Simulation summary

- Sr$_{3}$Sc$_{2}$O$_{5}$Te (P4/mmm, no. 123): LDA mean electronic relative permittivity 5.274, long-wavelength refractive index (mean over directions) 2.296, birefringence (extraordinary less ordinary index) -0.036
- ordered Cs$_{0.5}$Rb$_{0.5}$O (C222$_{1}$, no. 20): GAM mean electronic relative permittivity 3.009, long-wavelength refractive index (mean over directions) 1.735
- ordered MgS$_{0.5}$Se$_{0.5}$ (I$\bar{4}$2d, no. 122): SG4 mean electronic relative permittivity 4.485, long-wavelength refractive index (mean over directions) 2.118, birefringence (extraordinary less ordinary index) 0.002
- CsK$_{4}$CuO$_{2}$Se (P4/mmm, no. 123), +1.5% strain along the [001] axis, no transverse cell relaxation: PBEsol (remark: doubtful) mean electronic relative permittivity 3.465, long-wavelength refractive index (mean over directions) 1.861